DFT results

double perovskite strontium aluminum tantalate in Fm-3m, cubic, Bi substitutional on Ta, 1 out of 4 by r2SCAN meta-GGA (remark: doubtful: it includes the strain energy of another functional's geometry) → substitution energy 9.09 eV
CV2 in P-3m1, trigonal, Bi substitutional on vanadium, 1 out of 18 by DFT (PBEsol) → substitution energy 4.95 eV
magnesium orthosilicate in Cmc21, orthorhombic, H substitutional on O (site 1 of 4), 1 out of 24 by DFT-LDA (remark: doubtful: it includes the strain energy of another functional's geometry) → substitution energy 7.51 eV
ScHf2Pt2 in P4/mbm, Ti substituting for Sc, 1 in 6 by DFT (PBEsol) → substitution energy 0.51 eV
WMo3Se6Te2 in Pmm2, Sb substituting for Te, 1 in 4 by DFT-LDA (remark: doubtful: it includes the strain energy of another functional's geometry) → substitution energy 1.26 eV
B2 nickel monoaluminide in Pm-3m, cubic, Ir substitutional on Ni, 1 out of 16 by vdW-DF-cx (remark: doubtful: it includes the strain energy of another functional's geometry) → substitution energy -0.43 eV
strontium orthostannate in Cmce, orthorhombic, Ag substitutional on Sr, 1 out of 8 by vdW-DF (remark: doubtful: it includes the strain energy of another functional's geometry) → substitution energy 6.95 eV
Cu2Al3 in P-3m1, Ge substituting for Al (6-fold site), 1 in 18 by PET-OMAD-S (machine-learned potential) → substitution energy 0.88 eV
Ga5IrZr3 in P31m, trigonal, Sn substitutional on Ga (12-fold site), 1 out of 15 by DFT (PBEsol) → substitution energy 0.85 eV
Ca2AgCu3Sn4 in C222, Zr substituting for Ca, 1 in 6 by SevenNet-0 (machine-learned potential) → substitution energy 1.20 eV
V5Ba5O14 in P-3m1, trigonal, P substitutional on vanadium (site 2 of 3), 1 out of 5 by DFT-LDA (remark: doubtful: it includes the strain energy of another functional's geometry) → substitution energy 3.38 eV
Rh3WMg2 in P4/mmm, tetragonal, Pb substitutional on Mg, 1 out of 8 by vdW-DF3-opt1 (remark: doubtful: it includes the strain energy of another functional's geometry) → substitution energy 0.62 eV
Fe5Ge3 in P63/mcm, hexagonal, Al substitutional on Ge, 1 out of 12 by DFT (PBEsol) → substitution energy -0.17 eV
Ba2Cd in I4/mmm, Al substituting for Cd, 1 in 9 by PET-OMat-S (machine-learned potential) → substitution energy 0.38 eV
Zn3Hg4Se2Te5 in Cm, monoclinic, Li substitutional on Hg (site 3 of 4), 1 out of 12 by optB88-vdW (remark: doubtful: it includes the strain energy of another functional's geometry) → substitution energy -1.49 eV
MgAgSb in I-4c2, Ge substituting for Sb, 1 in 8 by r2SCAN meta-GGA → substitution energy 0.69 eV
GaBiTe2 in R-3m, S substituting for Te, 1 in 14 by HSE06 hybrid DFT (remark: doubtful) → substitution energy 0.09 eV
D019 SnTi3 in P63/mmc, hexagonal, Cd substitutional on Sn, 1 out of 6 by DFT (PBEsol) → substitution energy 1.36 eV
BaSi4O9 in P-6c2, Se substituting for O (3-fold site), 1 in 18 by SevenNet-l3i5 (machine-learned potential) → substitution energy 4.75 eV
SnAg2BaSe3Te in P1, triclinic, In substitutional on Sn, 1 out of 4 by DFT (PBEsol) (remark: doubtful) → substitution energy -0.24 eV
Zn2Si2P3As in C2, monoclinic, Ge substitutional on As, 1 out of 4 by PET-OMat-S (machine-learned potential) → substitution energy 1.13 eV
SnGe2 in Cm, monoclinic, As substitutional on Ge (site 6 of 8), 1 out of 24 by r2SCAN+SOC (remark: doubtful: it includes the strain energy of another functional's geometry) → substitution energy 0.45 eV
VWS2Se2 in P1, triclinic, As substitutional on S (site 4 of 4), 1 out of 8 by rev-vdW-DF2 (remark: doubtful: it includes the strain energy of another functional's geometry) → substitution energy 1.99 eV
double perovskite BiLuSr2O6, Hf substitutional on Lu, 1 out of 4 by r2SCAN meta-GGA (remark: doubtful) → substitution energy -0.44 eV